First-principles data

We ran DFT-PBEsol on FeOsRhGe [F4̄3m, No. 216] and found that its volume is 13.2 Å³/atom.